First-principles data

O vacancy in the vicinity of the a-SiO₂/a-HfO₂ interface (model no. 2), 2.6 Å into the amorphous HfO2 from interface 1, total charge 0, reaction: the O vacancy + H2 → 2 H on its cations
functional: r²SCAN+rVV10
remark: one path at one site in one model; the products have a lower arrangement; not checked against measurements
relative energy of the final state (zero: separated neutral site and H₂ gas molecule): -1.30 eV

normal Ga–O bond near the Al₂SiO₅/GaN interface on the (0001) face, 0.1 Å into the amorphous Al2SiO5 from interface 1, the Ga face, (0001), of GaN against Al2SiO5, total charge 0, reaction: Ga-O + H2 → Ga-H + H-O
functional: HSE06
remark: one path at one site in one model; the products have a lower arrangement; not checked against measurements
relative energy of the final state (zero: separated neutral site and H₂ gas molecule): 1.82 eV

an O vacancy near the interface of HfO2 on Si(001), 2.7 Å into the amorphous HfO2 from interface 1, the upper (001) face of Si against HfO2, total charge 0, reaction: the O vacancy + H2 → 2 H on its cations
functional: r²SCAN+rVV10
remark: one path at one site in one model; the H2 is bound to the site; not checked against measurements
relative energy of the final state (zero: separated neutral site and H₂ gas molecule): -1.60 eV